Computed values

r2SCAN run on TiFeGe₂ (Pbam, No. 55) finished: Bader partial charge averaged over Ti sites = 1.33 e, Bader partial charge averaged over Fe sites = 0.03 e, Bader partial charge averaged over Ge sites = -0.68 e